First-principles data

formula & symmetry & method & result \\
\hline
MnMoN2 & Pbcm & DFT (r2SCAN) & elastic tensor component C11 501 GPa; elastic tensor component C12 158 GPa; elastic tensor component C13 100 GPa; elastic tensor component C22 504 GPa; elastic tensor component C23 101 GPa; elastic tensor component C33 544 GPa \\
Au3Pt2Sr & P6/mmm & DFT (r2SCAN) & ħω_p 5.14 eV; square root of the mean-square Fermi velocity 7.79 ×10⁵ m/s; ρ_0 × λ 16.3 ×10⁻¹⁶ Ω m²; lowest free-carrier plasma energy 4.81 eV; maximum Drude plasma frequency 5.75 eV; best-axis ρλ 13.5 ×10⁻¹⁶ Ω m² \\
CuRhBa2 & Amm2 & DFT (r2SCAN) & average Bader charge of Ba 1.05 e; average Bader charge of Rh -1.37 e; average Bader charge of Cu -0.73 e \\
MoZnCu2La4O12 & C2/m & r²SCAN+U & La 5d electron count per atom (filled states) 1.1; centroid of the occupied La 5d PDOS (E_VBM = 0) -2.67 eV; La 4f electron count per atom (filled states) 0.2; centroid of the occupied La 4f PDOS (E_VBM = 0) -1.47 eV; Cu 3d electron count per atom (filled states) 9.2; centroid of the occupied Cu 3d PDOS (E_VBM = 0) -3.21 eV \\
Ga2Zn15Mg2 & R-3m & DFT (r2SCAN) & average volume per atom 15.5 A^3/atom \\
C11H11AgN2O3S & P-1 & r²SCAN+rVV10 & bulk modulus B 19 GPa \\
ZnRh6Cr5 & Immm & DFT (r2SCAN) & formation energy -0.18 eV atom⁻¹ \\
FeMoSi & Pnma & DFT (r2SCAN) & density of states at the Fermi energy 0.52 per eV per atom \\
Na2CrSb2S6 & C2/m & DFT (r2SCAN) & magnetic moment 0.20 μB/atom \\
Sr17Ba & C2/m & DFT (r2SCAN) & magnetic moment 0.00 μB/atom \\
CeTh3N4 & Cmmm & DFT (r2SCAN) & Th 5f electron count per atom (filled states) 0.6; occupied Th 5f band center relative to the Fermi level -2.48 eV; N 2p electron count per atom (filled states) 3.9; occupied N 2p band center relative to the Fermi level -3.46 eV \\
Mn2CuTl3Cl8 & P-3m1 & r²SCAN+U+rVV10 & theoretical E_gap 2.25 eV \\